First-principles data

At the r2SCAN+rVV10 level, monoclinic NH6B11O18 (space group No. 15) shows an in-plane electron effective mass of 0.62 m₀, an electron effective mass mn* (density of states) of 0.62 m₀, a NC (300 K) of 1.2e+19 cm⁻³, an energy separation between the two lowest conduction bands of 0.70 eV, a valence-band hole effective mass of 9.1 m₀ and an in-plane hole effective mass m*h,∥ of 26 m₀.
At the r2SCAN+rVV10 level, monoclinic AgAsS2 (space group No. 14) shows an in-plane electron effective mass of 0.31 m₀, an electron effective mass mn* (density of states) of 0.36 m₀, a NC (300 K) of 5.3e+18 cm⁻³, an energy separation between the two lowest conduction bands of 0.88 eV, a valence-band hole effective mass of 0.85 m₀ and an in-plane hole effective mass m*h,∥ of 0.69 m₀.
At the r2SCAN+rVV10 level, triclinic TlS3Br (space group No. 2) shows an in-plane electron effective mass of 2.0 m₀, an electron effective mass mn* (density of states) of 4.9 m₀, a NC (300 K) of 2.7e+20 cm⁻³, an energy separation between the two lowest conduction bands of 0.04 eV, a valence-band hole effective mass of 0.79 m₀ and an in-plane hole effective mass m*h,∥ of 0.53 m₀.
According to r2SCAN+rVV10, monoclinic SnZrS3 (space group No. 11) has an in-plane electron effective mass of 0.78 m₀, an electron effective mass mn* (density of states) of 1.3 m₀, a NC (300 K) of 3.5e+19 cm⁻³, an energy separation between the two lowest conduction bands of 0.32 eV, a valence-band hole effective mass of 0.44 m₀ and an in-plane hole effective mass m*h,∥ of 0.35 m₀.
At the r2SCAN+U+rVV10 level, monoclinic V3SCl7 (space group No. 8) shows an in-plane electron effective mass of 22 m₀, an electron effective mass mn* (density of states) of 14 m₀, a NC (300 K) of 1.2e+21 cm⁻³, an energy difference from the first conduction band to the next with the same spin of 0.00 eV, a valence-band hole effective mass of 8.2 m₀ and an in-plane hole effective mass m*h,∥ of 5.8 m₀.
At the r2SCAN+rVV10 level, triclinic TbPSe4 (space group No. 2) shows an in-plane electron effective mass of 0.60 m₀, an electron effective mass mn* (density of states) of 1.3 m₀, a NC (300 K) of 3.7e+19 cm⁻³, an energy separation between the two lowest conduction bands of 0.54 eV, a valence-band hole effective mass of 1.6 m₀ and an in-plane hole effective mass m*h,∥ of 1.5 m₀.
According to r2SCAN+rVV10, monoclinic SrGeI4 (space group No. 12) has an in-plane electron effective mass of 0.34 m₀, an electron effective mass mn* (density of states) of 0.59 m₀, a NC (300 K) of 1.1e+19 cm⁻³, an energy separation between the two lowest conduction bands of 0.68 eV, a valence-band hole effective mass of 1.2 m₀ and an in-plane hole effective mass m*h,∥ of 1.0 m₀.
At the r2SCAN+rVV10 level, C12H14CuO7P2 (space group C2/c) shows an in-plane electron effective mass of 35 m₀, an electron effective mass mn* (density of states) of 11 m₀, a NC (300 K) of 9.6e+20 cm⁻³, an energy difference from the first conduction band to the next with the same spin of 2.34 eV, a valence-band hole effective mass of 35 m₀ and an in-plane hole effective mass m*h,∥ of 24 m₀.
At the r2SCAN+rVV10 level, monoclinic CaHPO3·H2O (space group No. 14) shows an in-plane electron effective mass of 1.5 m₀, an electron effective mass mn* (density of states) of 2.3 m₀, a NC (300 K) of 8.7e+19 cm⁻³, an energy separation between the two lowest conduction bands of 0.18 eV, a valence-band hole effective mass of 9.8 m₀ and an in-plane hole effective mass m*h,∥ of 7.5 m₀.
According to r2SCAN+rVV10, triclinic MnN2S2 (space group No. 2) has an in-plane electron effective mass of 0.90 m₀, an electron effective mass mn* (density of states) of 5.5 m₀, a NC (300 K) of 3.2e+20 cm⁻³, an energy difference from the first conduction band to the next with the same spin of 0.07 eV, a valence-band hole effective mass of 0.60 m₀ and an in-plane hole effective mass m*h,∥ of 0.40 m₀.
At the r2SCAN+rVV10 level, triclinic TaKH2Cl8 (space group No. 2) shows an in-plane electron effective mass of 5.2 m₀, an electron effective mass mn* (density of states) of 6.1 m₀, a NC (300 K) of 3.8e+20 cm⁻³, an energy separation between the two lowest conduction bands of 0.04 eV, a valence-band hole effective mass of 8.0 m₀ and an in-plane hole effective mass m*h,∥ of 7.1 m₀.
According to r2SCAN+rVV10, NpO2Cl (space group P21/m) has an in-plane electron effective mass of 2.7 m₀, an electron effective mass mn* (density of states) of 5.1 m₀, a NC (300 K) of 2.9e+20 cm⁻³, an energy difference from the first conduction band to the next with the same spin of 0.03 eV, a valence-band hole effective mass of 29 m₀ and an in-plane hole effective mass m*h,∥ of 27 m₀.
According to r2SCAN+rVV10, monoclinic Sb2S3 (space group No. 14) has an in-plane electron effective mass of 0.79 m₀, an electron effective mass mn* (density of states) of 1.1 m₀, a NC (300 K) of 2.9e+19 cm⁻³, an energy separation between the two lowest conduction bands of 0.02 eV, a valence-band hole effective mass of 1.0 m₀ and an in-plane hole effective mass m*h,∥ of 0.89 m₀.
At the r2SCAN+rVV10 level, orthorhombic GaBiTl2O4 (space group No. 31) shows an in-plane electron effective mass of 0.46 m₀, an electron effective mass mn* (density of states) of 2.0 m₀, a NC (300 K) of 6.9e+19 cm⁻³, an energy separation between the two lowest conduction bands of 0.00 eV, a valence-band hole effective mass of 1.2 m₀ and an in-plane hole effective mass m*h,∥ of 0.98 m₀.
At the r2SCAN+rVV10 level, CuInF6 (space group C2/m) shows an in-plane electron effective mass of 12 m₀, an electron effective mass mn* (density of states) of 17 m₀, a NC (300 K) of 1.8e+21 cm⁻³, an energy difference from the first conduction band to the next with the same spin of 0.00 eV, a valence-band hole effective mass of 11 m₀ and an in-plane hole effective mass m*h,∥ of 38 m₀.
At the r2SCAN+U+rVV10 level, MnGeBr4 (space group C2/m) shows an in-plane electron effective mass of 0.38 m₀, an electron effective mass mn* (density of states) of 1.2 m₀, a NC (300 K) of 3.2e+19 cm⁻³, an energy difference from the first conduction band to the next with the same spin of 0.21 eV, a valence-band hole effective mass of 1.3 m₀ and an in-plane hole effective mass m*h,∥ of 1.1 m₀.